Calculated properties

Crystal  Symmetry  Case  Functional  Remark  Result
Os$_7$V$_6$Dy$_4$  Im$\bar{3}$m  -  PBE  -  cell volume per atom 17.5 Å^3/atom
NiPtCo$_2$  Cmmm  -  EAM (force field)  -  cell volume per atom 11.8 Å^3/atom
Al$_3$CuNiPt  P3m1  constrained to the CoNiCuAl$_3$ lattice  AM05  -  average DOS within approximately ±0.2 eV of the Fermi level 0.225 states/eV per atom
Sn$_3$La$_2$K$_2$O$_{10}$  I4/mmm  -  CHGNet 0.3.0 (machine-learned potential)  -  minimum optical phonon frequency ω$_{min}$ at the Γ point (imaginary modes negative) -115.7 cm-1
TiHfC$_2$  P4/mmm  -  r2SCAN  -  formation energy from the elements -1.04 eV atom⁻¹
IrRh  P-3m1  on the lattice of IrPt  PBEsol  -  average DOS within approximately ±0.2 eV of the Fermi level 1.527 states/eV per atom
GeTe  Ibam  -  LDA  doubtful: it includes the strain energy of another functional's geometry  total energy with respect to the NaCl-type structure 165.7 meV/atom
Al$_2$Ge$_2$O$_5$  P$\bar{3}$m1  -  rev-vdW-DF2  -  density ρ 4.612 g/cm3; average nearest-neighbour interatomic distance 2.068 Å; unit-cell parameter a 2.988 Å; c-axis length 13.00 Å; average distance from the Al site to its 3 nearest neighbors 1.841 Å
MgI$_2$  -  isolated sheet  r2SCAN  -  calculated bandgap energy 4.32 eV
Cu$_2$FeWSb$_2$  P4mm  ε_[110] = +4.5%, uniaxial  PBE  doubtful: the average over energy may be far from the value at the Fermi level itself, and can even change the other way  average DOS within approximately ±0.4 eV of the Fermi level 0.726 states/eV per atom
AuCuSb2  P-3m1  -  PET-OMat-S (machine-learned potential)  -  C44 18.85 GPa; VRH Poisson's ratio 0.389; speed of sound (longitudinal, polycrystalline) 3.278 km/s; polycrystalline shear wave velocity 1.395 km/s; Debye temperature from elastic constants 167.4 K
AlNiMn  P6$_3$/mmc  uniaxial ε_[1$\bar{1}$00] = +2%, ε$_⊥$ = 0  PBE  -  average DOS within approximately ±0.2 eV of the Fermi level 0.654 states/eV per atom; spin polarization near the Fermi level -41.73 %; maximum local spin moment 3.026 μB; E(ε) − E(0) 3.862 meV/atom; applied uniaxial stress (σ > 0 for tension) 4.921 GPa
GaCe$_2$Sb$_4$As  I4mm  -3.6% biaxial (001) strain at constant perpendicular cell length  PET-OMat-S (machine-learned potential)  -  E(ε) − E(0) 35.13 meV/atom; average of the two in-plane principal stresses (tension taken as positive) -6.886 GPa
VS$_2$  -  isolated sheet, biaxially strained in plane by +0.8%  r2SCAN  doubtful: a missing or small moment may come from starting with too little spin, or none  average DOS within approximately ±0.2 eV of the Fermi level 0.799 states/eV per atom; E(ε) − E(0) 1.302 meV/atom; average in-plane stress σ$_{2D}$ (+ tensile, − compressive) 0.905 N/m
BiSb$_3$S$_6$  Cm  -  PBE+D3  -  formation energy from the elements -0.31 eV atom⁻¹
L12 PtCo$_3$  -  -  EAM (force field)  -  bulk modulus B 193 GPa